DFT results

[RPBE] Ga2N5Sc2Y (R-3m): orientationally averaged effective hole mass (harmonic average) = 0.641 m_0
[r²SCAN+rVV10] Ba2BiO6Ta (Amm2), using the Pb2BiTaO6 cell parameters (remark: doubtful): orientationally averaged effective hole mass (harmonic average) = 0.328 m_0
[DFT-r2SCAN] GaN5Sc2Y2 (C2/m): orientationally averaged effective hole mass (harmonic average) = 0.509 m_0
[DFT-r2SCAN] Ge5Si9 (C2): orientationally averaged effective hole mass (harmonic average) = 0.179 m_0
[DFT-PBE] La2MgO4 (I4/mmm): orientationally averaged effective hole mass (harmonic average) = 1.977 m_0
[DFT (LDA)] Cd4PbS4Se (I-4m2), biaxially strained by -3% in the (100) plane (remark: doubtful): orientationally averaged effective hole mass (harmonic average) = 1.559 m_0
[DFT-PBE] C6GeSi5 (P31m): orientationally averaged effective hole mass (harmonic average) = 0.664 m_0
[DFT-PBEsol] Ba2CaO9Ti3 (Cmmm), applied [001]–[100] shear of +1.2% (remark: doubtful): orientationally averaged effective hole mass (harmonic average) = 1.166 m_0
[DFT-PBE] Ba2Al4AsP3 (P21): orientationally averaged effective hole mass (harmonic average) = 0.628 m_0
[rev-vdW-DF2] AlAsClIn (R3m): orientationally averaged effective hole mass (harmonic average) = 0.750 m_0
[DFT-PBEsol] O6Pb3S, two-dimensional (2D) nanosheet: orientationally averaged effective hole mass (harmonic average) = 1.215 m_0
[GLLB-SC] GeO8Si2Sn (P3), biaxially strained by +2.4% in the (0001) plane (remark: doubtful): orientationally averaged effective hole mass (harmonic average) = 2.779 m_0
[DFT-PBE] CdO6Zn5 (P3m1) (remark: doubtful: the gap is so narrow that the bands may be inverted): orientationally averaged effective hole mass (harmonic average) = 0.305 m_0
[DFT (LDA)] Ti2SiGeO8 (Imm2): orientationally averaged effective hole mass (harmonic average) = 1.587 m_0
[DFT (LDA)] theta-Al2O3: orientationally averaged effective hole mass (harmonic average) = 3.897 m_0
[DFT-PBEsol] As2Ga2InP (Imm2), biaxially strained by -2% in the (001) plane: orientationally averaged effective hole mass (harmonic average) = 0.070 m_0, E(ε) − E(0) = 6.604 meV atom⁻¹, half-trace of the in-plane stress tensor (compression negative) = -2.239 GPa
[PBE+D4] NaLiC2 (Imm2), +1% biaxial strain in the (010) plane: orientationally averaged effective hole mass (harmonic average) = 1.710 m_0, E(ε) − E(0) = 0.474 meV atom⁻¹, half-trace of the in-plane stress tensor (compression negative) = 0.490 GPa
[DFT-PBE] CsCdClI2 (Pmmm) (remark: doubtful): orientationally averaged effective hole mass (harmonic average) = 0.628 m_0
[MS2] LaTiNO2 (Pmma): orientationally averaged effective hole mass (harmonic average) = 0.491 m_0
[DFT-PBE] In2O3 (P-3m1) (remark: doubtful): orientationally averaged effective hole mass (harmonic average) = 0.255 m_0
[TPSS] Al3GaSb4 (Cc): orientationally averaged effective hole mass (harmonic average) = 0.150 m_0
[DFT-PBE] O6Pb2ScTa (Imm2), ordered, space group Pmm2, 100% unlike pairs: orientationally averaged effective hole mass (harmonic average) = 0.546 m_0
[DFT-PBEsol] Mg5Se4Te (Imm2): orientationally averaged effective hole mass (harmonic average) = 0.560 m_0
[r²SCAN+rVV10] BN (P-6m2), +2% biaxial strain in the (0001) plane (remark: doubtful): orientationally averaged effective hole mass (harmonic average) = 0.954 m_0
[GFN1-xTB (tight binding)] gamma-CuBr (F-43m): orientationally averaged effective hole mass (harmonic average) = 2.054 m_0, Hill-averaged shear modulus G_H = 11.73 GPa, VRH-averaged elastic modulus E = 32.68 GPa, elastic modulus C11 = 60.11 GPa, elastic modulus C12 = 46.53 GPa; vs experiment: hole mass 1.4 m_e, C11 43.5 GPa, C12 34.9 GPa
[DFT (LDA)] AgTaO3 (Pm-3m): orientationally averaged effective hole mass (harmonic average) = 1.587 m_0
[PBEsol+D3(BJ)+SOC] Be4I5Br3 (P1): orientationally averaged effective hole mass (harmonic average) = 0.898 m_0
[DFT (LDA)] Cl2O2W (Pmc2_1), [100] axis strained by -3%, remaining dimensions unchanged (remark: doubtful): orientationally averaged effective hole mass (harmonic average) = 1.563 m_0
[GLLB-SC] In4S2SeTe, two-dimensional (2D) nanosheet, in-plane uniaxial ε = +2%, ⊥ shortest lattice translation, other dimensions kept constant: orientationally averaged effective hole mass (harmonic average) = 0.304 m_0
[DFT (LDA)] S5SeSn2Zr (P3m1), using the Sn2PtS5Se cell parameters: orientationally averaged effective hole mass (harmonic average) = 0.572 m_0
[rSCAN] OSn, two-dimensional (2D) nanosheet, in-plane uniaxial ε = +2%, ⊥ shortest lattice translation (remark: doubtful: it relaxed to a cell whose proportions differ from the given one's by over 8%): orientationally averaged effective hole mass (harmonic average) = 1.084 m_0, E(ε) − E(0) = -0.088 meV atom⁻¹, σ_2D (uniaxial, tensile positive) = 0.026 N/m
[DFT-PBE] CdIn2Mg2O8Si (Cm), biaxially strained by -1.6% in the (001) plane (remark: doubtful): orientationally averaged effective hole mass (harmonic average) = 2.123 m_0